r2SCAN meta-GGA run on tetragonal CoNi6Al (P4/mmm), neutral Vac_Ni, Ni-rich conditions finished: defect formation energy = 1.60 eV
r2SCAN meta-GGA run on tetragonal PbTeO3 (P41) finished: formation energy per atom = -1.22 eV atom⁻¹
r2SCAN meta-GGA run on tetragonal CuMg4O5 (I4/mmm) finished: bulk modulus B = 173 GPa
r2SCAN meta-GGA run on tetragonal Th4Pd15Tl (P4/mmm) finished: net magnetization = 0.00 μB/atom